Crystal & Case & Method & Cl 3p weight in the hole orbital created by vertical ionization [%] & Sn 5s weight in the hole orbital created by vertical ionization [%] & Sn 5p weight in the hole orbital created by vertical ionization [%] & Hole-orbital RMS radius (vertical ionisation) [angstrom] \\
\hline
gaseous SnCl2(NH3) & name: amminedichlorotin & ωB97M-V//ωB97X-D3(BJ) & 40 & 32 & 22 & 2.1 \\